First-principles data

[r2SCAN+rVV10] α-cristobalite SiO2(101) at a single-silanol coverage of 4.9 groups/nm², etch step (*O)3SiH + HF(g) → (*O)3SiF + H2(g) (HF replacing H), in-plane cell area of 1.63 nm² (remark: charges from the smooth valence density): Bader charge of the reacting Si atom at the transition state = 3.20 e, Bader charge of the reacting F atom at the transition state = -0.78 e
[r2SCAN+rVV10] a-Si3N4 with an areal density of 4.3 per nm² for NH2 and 4.3 per nm² for NH, reaction Ru(chd)(CO)3 → RuC9H8O3(NH2)* (in which the surface's Si-N bond parts, with what it took from the surface in brackets; Ru(chd)(CO)3 = tricarbonyl(1,3-cyclohexadiene)ruthenium) at a full inhibitor layer of acetic acid (bound by AcOH + NH2* → C2H3O2* + NH3; 4.3 per nm²), less one molecule per cell,, supercell area of 1.16 nm² (remark: one patch of a glass that a learned potential made; the slab has a lower form): Bader charge of the reacting Si atom at the transition state = 3.17 e, Bader charge of the reacting N atom at the transition state = -1.65 e, Bader charge of the reacting C atom at the transition state = 1.00 e, Bader charge of the reacting O atom at the transition state = -1.29 e